Calculated properties

With r²SCAN, we obtain for a Ga atom (bonded to 4 O; 3.21 Å from the defect) at an O vacancy holding one H (charge +1; as H on metal; the missing O was bonded to 2 In and 1 Ga; nearest metals Ga at 1.7 Å, In at 2.0 Å, In at 2.4 Å, Ga at 3.3 Å and Zn at 3.8 Å) in reduced-density amorphous InGaZnO4 (ρ = 4.75 g cm⁻³) (remark: not checked against measurements; a learned potential made the glass; without the cell's charged background, about 0.2 eV higher per unit of positive charge; with the core hole its sign may differ) an initial-state Ga 1s core-level binding energy shift relative to the Ga average in the defect-free film of -0.04 eV and a defect-induced initial-state shift in the Ga 1s binding energy of the same atom of 0.08 eV.

Calculations on a Ga atom (bonded to 5 O; to 4 O without the defect; 2.57 Å from the defect) at interstitial H (charge -1; as a hydroxyl; nearest metals Zn at 2.4 Å, Ga at 2.6 Å, Ga at 2.7 Å, Zn at 3.0 Å and Ga at 3.0 Å) in amorphous 1:1:2 indium-gallium-zinc oxide with r²SCAN (remark: not checked against measurements; a learned potential made the glass; metals trap two of the electrons, and in HSE06 such forms are almost never as stable as charge +1; without the cell's charged background, about 0.2 eV higher per unit of positive charge; with the core hole its sign may differ) yield an initial-state Ga 1s core-level binding energy shift relative to the Ga average in the defect-free film of -0.17 eV and a defect-induced initial-state shift in the Ga 1s binding energy of the same atom of -0.20 eV.

With r²SCAN, we obtain for a Ga atom (bonded to 4 O; 3.58 Å from the defect) at interstitial H (charge -1; as H on metal; nearest metals Ga at 1.5 Å, In at 1.9 Å, In at 3.1 Å, Ga at 3.2 Å and Ga at 3.2 Å) in In-Ga-O in the amorphous phase (In:Ga at. ratio 1:1) (remark: not checked against measurements; a learned potential made the glass; usually not the lowest form at this charge; without the cell's charged background, about 0.2 eV higher per unit of positive charge; with the core hole its sign may differ) an initial-state Ga 1s core-level binding energy shift relative to the Ga average in the defect-free film of 0.07 eV and a defect-induced initial-state shift in the Ga 1s binding energy of the same atom of -0.07 eV.

Calculations on a Ga atom (bonded to 4 O; 3.50 Å from the defect) at interstitial H (charge -1; as H on metal; nearest metals In at 1.9 Å, In at 2.1 Å, In at 2.9 Å, In at 3.0 Å and Zn at 3.4 Å) in amorphous 4:1:1 indium-gallium-zinc oxide with r²SCAN (remark: not checked against measurements; a learned potential made the glass; usually not the lowest form at this charge; without the cell's charged background, about 0.2 eV higher per unit of positive charge; with the core hole its sign may differ) yield an initial-state Ga 1s core-level binding energy shift relative to the Ga average in the defect-free film of -0.21 eV and a defect-induced initial-state shift in the Ga 1s binding energy of the same atom of -0.09 eV.

With r²SCAN, we obtain for a Ga atom (bonded to 4 O; 3.71 Å from the defect) at an O vacancy (charge 0; the missing O was bonded to 1 In and 2 Ga; nearest metals Ga at 1.6 Å, Ga at 1.7 Å, In at 2.2 Å, In at 3.3 Å and Ga at 3.5 Å) in In-Ga-O in the amorphous phase (In:Ga at. ratio 1:2) (remark: not checked against measurements; a learned potential made the glass; with the core hole its sign may differ) an initial-state Ga 1s core-level binding energy shift relative to the Ga average in the defect-free film of 0.17 eV and a defect-induced initial-state shift in the Ga 1s binding energy of the same atom of -0.10 eV.

Calculations on a Ga atom (bonded to 4 O; 3.80 Å from the defect) at an O vacancy (charge +2; the missing O was bonded to 4 Zn; nearest metals Zn at 2.4 Å, Zn at 2.5 Å, Zn at 2.5 Å, Zn at 2.7 Å and Zn at 3.6 Å) in amorphous Ga-Zn oxide (Ga:Zn = 1:5) with r²SCAN (remark: not checked against measurements; a learned potential made the glass; without the cell's charged background, about 0.2 eV higher per unit of positive charge; with the core hole its sign may differ) yield an initial-state Ga 1s core-level binding energy shift relative to the Ga average in the defect-free film of 0.19 eV and a defect-induced initial-state shift in the Ga 1s binding energy of the same atom of 0.06 eV.

With r²SCAN, we obtain for a Ga atom (with a share of the trapped electrons; neighbours O at 1.86, 1.89 and 1.90 Å; nearest metal Ga at 2.51 Å; 1.6 Å from the defect) at an O vacancy (charge 0; the missing O was bonded to 1 In and 2 Ga; nearest metals Ga at 1.5 Å, Ga at 1.6 Å, In at 2.7 Å, Zn at 3.3 Å and In at 3.5 Å) in amorphous 1:3:2 indium-gallium-zinc oxide (remark: not checked against measurements; a learned potential made the glass; with the core hole its sign may differ) an initial-state Ga 1s core-level binding energy shift relative to the Ga average in the defect-free film of 0.30 eV and a defect-induced initial-state shift in the Ga 1s binding energy of the same atom of 0.00 eV.

Calculations on a Ga atom (bonded to 5 O; 3.59 Å from the defect) at an O vacancy (charge 0; the missing O was bonded to 2 Ga and 1 Zn; nearest metals Ga at 1.6 Å, Ga at 1.8 Å, Zn at 2.5 Å, Ga at 3.0 Å and Ga at 3.3 Å) in Ga-Zn-O in the amorphous phase (Ga:Zn at. ratio 5:1) with r²SCAN (remark: not checked against measurements; a learned potential made the glass; with the core hole its sign may differ) yield an initial-state Ga 1s core-level binding energy shift relative to the Ga average in the defect-free film of -0.06 eV and a defect-induced initial-state shift in the Ga 1s binding energy of the same atom of -0.03 eV.

With r²SCAN, we obtain for a Ga atom (bonded to 5 O; to 4 O without the defect; 3.86 Å from the defect) at an O vacancy holding one H (charge +1; as H on metal; the missing O was bonded to 3 Ga; nearest metals Ga at 1.7 Å, Ga at 2.7 Å, Zn at 3.2 Å, Ga at 3.3 Å and Zn at 3.5 Å) in amorphous 1:2:1 indium-gallium-zinc oxide (remark: not checked against measurements; a learned potential made the glass; without the cell's charged background, about 0.2 eV higher per unit of positive charge; with the core hole its sign may differ) an initial-state Ga 1s core-level binding energy shift relative to the Ga average in the defect-free film of -0.49 eV and a defect-induced initial-state shift in the Ga 1s binding energy of the same atom of -0.21 eV.

With r²SCAN, we obtain for a Ga atom (bonded to 5 O; 2.99 Å from the defect) at interstitial H (charge -1; as H on metal; nearest metals Ga at 1.6 Å, Ga at 1.9 Å, Ga at 2.8 Å, Ga at 2.9 Å and Ga at 2.9 Å) in Ga2O3 in the amorphous state (remark: not checked against measurements; a learned potential made the glass; usually not the lowest form at this charge; without the cell's charged background, about 0.2 eV higher per unit of positive charge; with the core hole its sign may differ) an initial-state Ga 1s core-level binding energy shift relative to the Ga average in the defect-free film of -0.21 eV and a defect-induced initial-state shift in the Ga 1s binding energy of the same atom of 0.07 eV.

With r²SCAN, we obtain for a Ga atom (bonded to 4 O; to 5 O without the defect; 2.52 Å from the defect) at an O vacancy holding two H (charge 0; as two H on metals; the missing O was bonded to 1 In and 2 Ga; nearest metals Ga at 1.8 Å, In at 2.1 Å, Ga at 2.5 Å, Zn at 3.3 Å and Ga at 3.4 Å) in amorphous In-Ga-Zn oxide (In:Ga:Zn = 2:3:1) (remark: not checked against measurements; a learned potential made the glass; with the core hole its sign may differ) an initial-state Ga 1s core-level binding energy shift relative to the Ga average in the defect-free film of -0.29 eV and a defect-induced initial-state shift in the Ga 1s binding energy of the same atom of 0.16 eV.

With r²SCAN, we obtain for a Ga atom (bonded to 4 O; 3.03 Å from the defect) at interstitial H (charge -1; as H on metal; nearest metals In at 1.9 Å, In at 2.0 Å, Ga at 2.8 Å, Ga at 3.0 Å and In at 3.1 Å) in amorphous In-Ga-Zn oxide (In:Ga:Zn = 10:1:1) (remark: not checked against measurements; a learned potential made the glass; usually not the lowest form at this charge; without the cell's charged background, about 0.2 eV higher per unit of positive charge; with the core hole its sign may differ) an initial-state Ga 1s core-level binding energy shift relative to the Ga average in the defect-free film of 0.00 eV and a defect-induced initial-state shift in the Ga 1s binding energy of the same atom of -0.19 eV.

Calculations on a Ga atom (bonded to 4 O; to 5 O without the defect; 3.12 Å from the defect) at interstitial H (charge -1; as a hydroxyl; nearest metals Ga at 2.5 Å, In at 2.6 Å, Ga at 2.7 Å, Ga at 3.0 Å and Ga at 3.1 Å) in In-Ga-O in the amorphous phase (In:Ga at. ratio 1:5) with r²SCAN (remark: not checked against measurements; a learned potential made the glass; metals trap two of the electrons, and in HSE06 such forms are almost never as stable as charge +1; without the cell's charged background, about 0.2 eV higher per unit of positive charge; with the core hole its sign may differ) yield an initial-state Ga 1s core-level binding energy shift relative to the Ga average in the defect-free film of -0.38 eV and a defect-induced initial-state shift in the Ga 1s binding energy of the same atom of -0.01 eV.

Calculations on a Ga atom (bonded to 4 O; 3.91 Å from the defect) at interstitial H (charge +1; as a hydroxyl; nearest metals Zn at 2.3 Å, Zn at 2.4 Å, In at 2.6 Å, In at 2.6 Å and In at 2.8 Å) in amorphous 3:1:2 indium-gallium-zinc oxide with r²SCAN (remark: not checked against measurements; a learned potential made the glass; without the cell's charged background, about 0.2 eV higher per unit of positive charge; with the core hole its sign may differ) yield an initial-state Ga 1s core-level binding energy shift relative to the Ga average in the defect-free film of 0.45 eV and a defect-induced initial-state shift in the Ga 1s binding energy of the same atom of 0.09 eV.

With r²SCAN, we obtain for a Ga atom (bonded to 4 O; 2.40 Å from the defect) at interstitial H (charge +1; as a hydroxyl; nearest metals Ga at 2.4 Å, Zn at 2.7 Å, Zn at 2.8 Å, Zn at 2.9 Å and Ga at 3.0 Å) in amorphous 3:1:1 indium-gallium-zinc oxide (remark: not checked against measurements; a learned potential made the glass; without the cell's charged background, about 0.2 eV higher per unit of positive charge; with the core hole its sign may differ) an initial-state Ga 1s core-level binding energy shift relative to the Ga average in the defect-free film of 0.17 eV and a defect-induced initial-state shift in the Ga 1s binding energy of the same atom of 0.20 eV.